formula	system	theory	remark	result
amorphous Al2O3 with an amorphous ZrO2 overlayer	Al atom (bonded to 1 H at 1.71 Å and 5 O at 1.82 to 1.92 Å; bonded to the added H; 0.1 Å into the amorphous Al2O3 from the interface) at interstitial H (charge -1; 0.3 Å into the amorphous ZrO2 from the interface) in a stack	HSE06 ΔSCF	atoms' shifts narrowly missed their lab check; one small model of the interface; the frozen core made Al's shifts 12% off in test molecules	XPS binding-energy shift of Al 2p from the same atom's defect-free value -0.64 eV
gas-phase reaction MoOF4 + Si(OH)(OSiH3)3 → Mo(OSi(OSiH3)3)(OH)F4	second reactant: a molecular model of a lone silanol; surface modeled: silica	transition-state theory with Eckart tunneling on PBE0-D3(BJ)//ωB97X-D3(BJ) (ωB97X-V for some structures)	not checked against measurements	base-10 logarithm of the limiting high-pressure rate constant k_∞ in cm³ molecule⁻¹ s⁻¹ at 100 °C -26.8; base-10 logarithm of the limiting high-pressure rate constant k_∞ in cm³ molecule⁻¹ s⁻¹ at 200 °C -24.7; base-10 logarithm of the limiting high-pressure rate constant k_∞ in cm³ molecule⁻¹ s⁻¹ at 300 °C -23.3; base-10 logarithm of the limiting high-pressure rate constant k_∞ in cm³ molecule⁻¹ s⁻¹ at 400 °C -22.2